DFT results

HSE06 on r²SCAN+rVV10 geometries gives monoclinic ZrO2 (P21/c) alloyed with La and Nb at 12.5% and 12.5% of the metal sites, respectively (no applied stress, one SQS realization with cell contents Zr24La4Nb4O64) (remark: not checked against measurements; the polar phase is strongly distorted) a highest occupied level relative to that of the polar Pca2_1 phase, aligned at the anions of 0.17 eV and a CBM position referenced to the CBM of the polar Pca21 phase, using anion alignment of -0.35 eV. HSE06 on r²SCAN+rVV10 geometries gives monoclinic (P21/c) HfO2 with Ce on 12.5% of the cation sites, with the dopants filling adjacent cation planes in turn, normal to the polar phase's a axis (stress-free, Hf28Ce4O64 cell) (remark: not checked against measurements) a highest occupied level relative to that of the polar Pca2_1 phase, aligned at the anions of 0.03 eV and a CBM position referenced to the CBM of the polar Pca21 phase, using anion alignment of 0.03 eV. HSE06 on r²SCAN+rVV10 geometries predicts that Zr-doped monoclinic HfO2 (P21/c) with 50% of cation sites substituted (no applied stress, one SQS realization with cell contents Hf16Zr16O64) (remark: not checked against measurements) has a highest occupied level relative to that of the polar Pca2_1 phase, aligned at the anions of 0.02 eV and a CBM position referenced to the CBM of the polar Pca21 phase, using anion alignment of -0.31 eV. HSE06 on r²SCAN+rVV10 geometries predicts that (La, Nb)-codoped t-HfO2 (P42/nmc) with dopants on 3.12% and 3.12% of cation sites, respectively (no applied stress, one SQS realization with cell contents Hf30LaNbO64) (remark: not checked against measurements; the tetragonal cell is distorted, and is tetragonal only on average) has a highest occupied level relative to that of the polar Pca2_1 phase, aligned at the anions of 0.02 eV and a CBM position referenced to the CBM of the polar Pca21 phase, using anion alignment of 0.11 eV. HSE06 on r²SCAN+rVV10 geometries predicts that non-polar orthorhombic (Pbcn) HfO2 with Zr on 25% of the cation sites (stress-free, one quasi-random Hf24Zr8O64 cell) (remark: not checked against measurements) has a highest occupied level relative to that of the polar Pca2_1 phase, aligned at the anions of -0.42 eV and a CBM position referenced to the CBM of the polar Pca21 phase, using anion alignment of 0.13 eV. HSE06 on r²SCAN+rVV10 geometries gives gadolinium and niobium co-doped ZrO2, antipolar orthorhombic phase (Pbca), at 3.12% and 3.12% of cation sites, respectively (no applied stress, one SQS realization with cell contents Zr30GdNbO64) (remark: not checked against measurements; 4f levels left out) a highest occupied level relative to that of the polar Pca2_1 phase, aligned at the anions of -0.13 eV and a CBM position referenced to the CBM of the polar Pca21 phase, using anion alignment of -0.05 eV. HSE06 on r²SCAN+rVV10 geometries predicts that indium and tantalum co-doped ZrO2, antipolar orthorhombic phase (Pbca), at 6.25% and 6.25% of cation sites, respectively (no applied stress, one SQS realization with cell contents Zr28In2Ta2O64) (remark: not checked against measurements) has a highest occupied level relative to that of the polar Pca2_1 phase, aligned at the anions of -0.12 eV and a CBM position referenced to the CBM of the polar Pca21 phase, using anion alignment of -0.15 eV. HSE06 on r²SCAN+rVV10 geometries gives Ba:ZrO2 in the antipolar Pbca phase, 3.12 cation% Ba, with compensating V_O on 1.56% of O sites (no applied stress, one SQS realization with cell contents Zr31BaO63) (remark: not checked against measurements) a highest occupied level relative to that of the polar Pca2_1 phase, aligned at the anions of -0.10 eV and a CBM position referenced to the CBM of the polar Pca21 phase, using anion alignment of -0.03 eV. HSE06 on r²SCAN+rVV10 geometries predicts that tetragonal (P42/nmc) ZrO2 with La on 6.25% of the cation sites, Ti on 3.12% of the cation sites and compensating vacancies on 1.56% of the O sites (stress-free, one quasi-random Zr29La2TiO63 cell) (remark: not checked against measurements) has a highest occupied level relative to that of the polar Pca2_1 phase, aligned at the anions of -0.10 eV and a CBM position referenced to the CBM of the polar Pca21 phase, using anion alignment of 0.54 eV. HSE06 on r²SCAN+rVV10 geometries gives tetragonal (P42/nmc) ZrO2 with Dy on 6.25% of the cation sites and compensating vacancies on 1.56% of the O sites (stress-free, one quasi-random Zr30Dy2O63 cell) (remark: not checked against measurements; 4f levels left out) a highest occupied level relative to that of the polar Pca2_1 phase, aligned at the anions of -0.13 eV and a CBM position referenced to the CBM of the polar Pca21 phase, using anion alignment of 0.69 eV. HSE06 on r²SCAN+rVV10 geometries gives Al:ZrO2, monoclinic P21/c, with Al on 6.25% of cation sites, compensating V_O on 1.56% and uncompensated V_O on 1.56% of O sites (no applied stress, one SQS realization with cell contents Zr30Al2O62) (remark: not checked against measurements) a highest occupied level relative to that of the polar Pca2_1 phase, aligned at the anions of 0.52 eV and a CBM position referenced to the CBM of the polar Pca21 phase, using anion alignment of 0.22 eV. HSE06 on r²SCAN+rVV10 geometries predicts that non-polar orthorhombic (Pbcn) HfO2 with Al on 6.25% of the cation sites, Ce on 3.12% of the cation sites and compensating vacancies on 1.56% of the O sites (stress-free, one quasi-random Hf29Al2CeO63 cell) (remark: not checked against measurements) has a highest occupied level relative to that of the polar Pca2_1 phase, aligned at the anions of -0.32 eV and a CBM position referenced to the CBM of the polar Pca21 phase, using anion alignment of 0.34 eV.